When ordered Mg0.8Cd0.2Te (space group I-4m2) is calculated with DFT (PBEsol), the B0 is 37 GPa.
When the palladium gold oxide PdAuO2 (space group P63/mmc) is calculated with SevenNet-l3i5 (machine-learned potential), the ΔHf is 0.03 eV/atom.
When intermetallic RuPt2 (space group P-3m1) is calculated with DFT (r2SCAN), the V/N is 14.7 Å^3/atom.
When intermetallic Y3Au2Ga (space group P4/mmm) (+0.75% strain applied along the [100] axis) is calculated with hybrid DFT (HSE06), the V/N is 23.2 Å^3/atom.